Within HSE06 hybrid DFT, GeN2OTi(010) (space group Cc) (6.0 Å film) is found to have a calculated direct gap Eg,dir of 3.169 eV.

Zn substituting for Al in Ag2CuAl (space group P4mm) (1 in 8) was studied in HSE06 hybrid DFT, where its D(E) averaged from about 0.4 eV below to about 0.4 eV above EF equals 0.225 states/eV per atom.

In2Ga2Te3S (space group Fmm2) was studied in DFT (PBEsol), where its volume per atom equals 27.1 A^3/atom.

Ca2Hf3O8(110) (space group C2/m) (10.9 Å film) was studied in DFT (PBEsol), where its surface formation energy equals 1.18 J/m^2.

Y substituting for V (12-fold site) in V3B2 (space group P4/mbm) (1 in 18) was studied in DFT (PBEsol), where its D(E) averaged from about 0.4 eV below to about 0.4 eV above EF equals 0.494 states/eV per atom.

A Hg dopant on a Cd site (Hg_Cd) (site 2 of 3) in Cd3S3Te2Zn2 (space group Cm) (1 in 9) was studied in r²SCAN-L (remark: doubtful: it includes the strain energy of another functional's geometry), where its substitution energy E_sub equals 1.14 eV.

Ag4Al4CaSr (space group Imma) was studied in r2SCAN meta-GGA (remark: doubtful: the k-mesh, or the interpolation on it, may be too coarse), where its lattice parameter along the a axis equals 6.229 Å, its b lattice parameter equals 6.240 Å and its length of lattice vector c equals 21.95 Å.

AsPdY(100) (space group Pnma) (10.4 Å film) was studied in HSE06 hybrid DFT, where its calculated direct gap Eg,dir equals 0.164 eV.

Neutral P on the Ga site (P_Ga) (site 3 of 8) in As3Ga8P5 (space group P3m1) (48-atom cell, from the pure elements) was studied in BEEF-vdW (remark: doubtful: it includes the strain energy of another functional's geometry), where its E_form equals 2.54 eV.

Within MACE-MPA-0 (machine-learned potential), AgAl2CuTe4 (space group I-42m) is found to have a bulk modulus B of 43 GPa.

Cd4S3Se (space group Amm2) was studied in r2SCAN meta-GGA, where its volume per atom equals 27.6 A^3/atom.

Within PET-MAD-S 1.6 (machine-learned potential), Ge4Si5Sn (space group C2) is found to have a bulk modulus B of 73 GPa.

Within r2SCAN meta-GGA, Rh5V4(100) (space group I4/mmm) (8.0 Å film) is found to have a D(E) averaged from about 0.2 eV below to about 0.2 eV above EF of 1.281 states/eV per atom.

AlC3Nb2Zr (space group Cm) was studied in rVV10, where its D(E) averaged from about 0.4 eV below to about 0.4 eV above EF equals 0.367 states/eV per atom.

A Ni dopant on a Zn site (Ni_Zn) in Al2MgZn2 (space group I4/mmm) (1 in 10) was studied in MACE-MPA-0 (machine-learned potential), where its substitution energy E_sub equals -1.10 eV.

Neutral B in an interstitial position (B_i) in Ge2PTi3Zr3 (space group P-62m) (27-atom cell) was studied in SOGGA11, where its D(E) averaged from about 0.4 eV below to about 0.4 eV above EF equals 0.539 states/eV per atom.

Hf2Rh3Ti (space group P4/mmm) was studied in HSE06 hybrid DFT, where its D(E) averaged from about 0.2 eV below to about 0.2 eV above EF equals 0.651 states/eV per atom.

Cd2OSe (space group Cmc21) was studied in HSE06 hybrid DFT (remark: doubtful), where its calculated direct gap Eg,dir equals 0.400 eV.

BiIn2Te(001) (space group Cmcm) (15.3 Å film) was studied in HSE06 hybrid DFT, where its work function φ equals 4.39 eV.

C2Sc4SeSn(11-20) (space group P-6m2) (3.4 Å film) was studied in DFT (PBEsol) (remark: doubtful), where its work function φ equals 3.25 eV.

Within r²SCAN+rVV10, a neutral native S interstitial (S_i) in Ba3OS2 (space group P-3m1) (24-atom cell) is found to have a calculated width of the largest electronic gap close to EF of 2.399 eV and a calculated occupied-unoccupied gap of 2.399 eV.

Within r2SCAN meta-GGA, a neutral Ca-on-Al antisite (12-fold site) in CaMn4Al8 (space group Immm) (26-atom cell) (remark: doubtful) is found to have a mean radial displacement of the defect's first coordination shell (positive outward) of 0.084 Å and a maximum change in position of a host atom of 0.215 Å.

Within BEEF-vdW, the (10-10) surface of Ni3In (space group P63/mmc) (9.1 Å film) is found to have a work function φ of 4.58 eV.

Within r2SCAN meta-GGA, Sc2Mo2C3 (space group C2/m) is found to have a volume per atom of 13.1 A^3/atom.

Within vdW-DF, Au8InSn2(001) (space group C2/m) (12.9 Å film) is found to have a work function φ of 4.46 eV.

Within MS-B86bl, a neutral F-site vacancy (v_F) in FO4VZr (space group C2/m) (28-atom cell) is found to have a total magnetic moment per cell of 1 μ_B and a largest single-site spin moment (m_max) of 0.411 μ_B.

Within DFT-LDA, Cu2MgS4Sb (space group I-42m) is found to have a D(E) averaged from about 0.4 eV below to about 0.4 eV above EF of 0.323 states/eV per atom.

Within DFT (PBEsol), the (001) surface of Fe6Pt5Ni (space group Immm) (16.9 Å film) is found to have a work function φ of 5.08 eV.

Within optB88-vdW, a Zr dopant on a Hf site (Zr_Hf) (next to 3 Al, 12 Mn and 1 Nb) in AlHf2Mn8Nb (space group P3m1) (1 in 6) is found to have a D(E) averaged from about 0.4 eV below to about 0.4 eV above EF of 1.229 states/eV per atom, a spin polarisation in the vicinity of the Fermi level of 2.36 %, a total magnetic moment per cell of 2.03 μ_B and a largest single-site spin moment (m_max) of 0.481 μ_B.

A neutral W vacancy in InWO4F (space group C2/m) (42-atom cell) was studied in DD-r²SCANH, where its calculated width of the largest electronic gap close to EF equals 5.344 eV, its calculated occupied-unoccupied gap equals 5.344 eV, its total magnetic moment per cell equals 6 μ_B and its largest single-site spin moment (m_max) equals 1.652 μ_B.

AgCoRu2 (space group P3m1) was studied in r2SCAN meta-GGA, where its D(E) averaged from about 0.2 eV below to about 0.2 eV above EF equals 0.821 states/eV per atom, its avg. Fermi velocity vF equals 4.038 10⁵ m/s, its spin polarisation in the vicinity of the Fermi level equals -0.25 %, its isotropic shear modulus μ (Hill approximation) equals 77.29 GPa, its VRH Young's modulus equals 205.3 GPa and its elastic stiffness coefficient c11 equals 352.9 GPa.

Within WC, Ge3LaPt(100) (space group I4mm) (6.7 Å film) is found to have a D(E) averaged from about 0.2 eV below to about 0.2 eV above EF of 0.528 states/eV per atom.